First-principles data

When the (110) face of cubic AuBa2P (Fm-3m) (11.0 Å thick layer) is calculated with HSE06 hybrid DFT, the ionization energy is 3.2 eV.
We ran r2SCAN meta-GGA on monoclinic Ni3PdCo4 (C2/m) and found that its cell length a is 16.41 Å, its unit-cell edge length b is 2.522 Å and its c is 4.374 Å.
We ran HSE06+D3(BJ) on germanium at the antimony position (site 2 of 5) in triclinic BiSb5S2Te7 (P1) (1/10 substitution) and found that its theoretical width of the largest electronic gap close to EF is 0.397 eV and its theoretical E_LUMO − E_HOMO is 0.000 eV.
When monoclinic BiAuBaSe3 (P21/m) is calculated with DFT (PBEsol) (remark: without LO-TO splitting), the ω_max(Γ) is 159 1/cm.
When arsenic at the phosphorus position in tetragonal MnBaP (P4/nmm) (1/8 substitution) is calculated with DFT (PBEsol), the electronic density of states near the Fermi level (within about 0.4 eV) is 0.776 states/eV per atom, the spin polarization ratio near the Fermi energy is -24.34 %, the total magnetization of the cell is 12.1 Bohr magnetons and the max. atomic spin moment ms is 1.578 Bohr magnetons.
When Ru2Rh3CoAl6 (I4/mmm) is calculated with LAK (remark: doubtful), the electronic density of states near the Fermi level (within about 0.4 eV) is 0.243 states/eV per atom.
We ran MACE-MPA-0+D3(BJ) (machine-learned potential) on a neutral sulfur vacancy (site 3 of 4) in monoclinic ordered Cd0.8Zn0.2S0.8Se0.2 (Cm) (30-site supercell, all Δμ = 0 relative to the elemental phases) and found that its formation energy is 3.1 eV.
As measured, CuIn5S4Se4 (phase not stated) has a band gap of 1.3 eV (film, spray pyrolysis). When P substituting for Se in CuIn5S4Se4 (P-42m) (1 in 8) is calculated with r2SCAN meta-GGA, the theoretical width of the largest electronic gap close to EF is 0.935 eV and the theoretical E_LUMO − E_HOMO is 0.000 eV.
We ran MACE-MPA-0 (machine-learned potential) on a neutral Ir-on-Fe antisite in WFeIr6 (P4/mmm) (32-atom cell, from the pure elements) and found that its formation energy is 0.7 eV.
We ran PET-OMat-S (machine-learned potential) on the (110) face of tetragonal CuRhTi (I4mm) (4.4 Å thick layer) and found that its γ_surf is 1.6 J m⁻².
When a neutral P-on-As antisite (site 1 of 3) in InAl5P3As3 (P3m1) (36-atom cell, from the pure elements) is calculated with HSE06 hybrid DFT (remark: doubtful: it includes the strain energy of another functional's geometry), the formation energy is -0.2 eV.
When a (110) thin film of MgCa2Ba (film thickness ~12 Å, plane indexed on the ordered lattice, La replacing the outermost Ca atoms) is calculated with HSEsol (remark: doubtful), the electronic density of states near the Fermi level (within about 0.2 eV) is 0.975 states/eV per atom.